DFT results

r2SCAN predicts that MgPtSc₈Te₈ [R3̄] has an atomic volume of 25.6 Å^3/atom.
r2SCAN predicts that KSc₈Hf₄C₉Cl₆ [C2/m] has a theoretical density of 5.02 g/cm3, a formation energy with respect to competing phases of 14 meV/atom, a cohesive energy of 6.23 eV/atom and a N(EF) of 0.17 per eV per atom.
r2SCAN gives KZr₂NiIr₃PdAl₂SbAs [P3m1] an atomic volume of 18.8 Å^3/atom.
r2SCAN predicts that IrPd₄Pt₁₉Cu₈ [Cmmm] has a theoretical density of 17.46 g/cm3, a formation energy with respect to competing phases of 9 meV/atom, a cohesive energy of 5.20 eV/atom and a N(EF) of 0.79 per eV per atom.
HSEsol gives ordered Sr₀.₅Ca₀.₅O₂ [P2₁/c] a calculated VBM–CBM gap of 5.39 eV.
r2SCAN gives CeGd3O6 [Ia-3] (remark: the magnetic order is undecided) a magnetization M of 0.10 μ_B/atom.
r2SCAN predicts that Ni₃SnGe [P6̄m2] has an E_f of -0.25 eV/atom.
the study of doping limits (r²SCAN, against HSE06's band edges) gives ordered In₀.₇₅Ga₀.₂₅N [P6₃mc] an n-type doping limit below the conduction band minimum of -2.49 eV and a p-type Fermi-level pinning energy above the valence-band maximum of 0.27 eV.
r2SCAN gives Ba₃Sr₂Sc₄NbO₁₃ [P4/mmm] a theoretical density of 5.29 g/cm3, a formation energy with respect to competing phases of 47 meV/atom, a cohesive energy of 6.38 eV/atom and a N(EF) of 0.08 per eV per atom.
r²SCAN+rVV10 predicts that Sr₂TeBr₂ [R3̄m] has an atomic volume of 36.9 Å^3/atom.
r2SCAN predicts that Pd₄Pt₂SnSi₂ [Pm] has an E_f of -0.66 eV/atom.
r²SCAN+rVV10 predicts that KTa6Ni30Cu6Te6 [Cmmm] has a bulk modulus B of 52 GPa.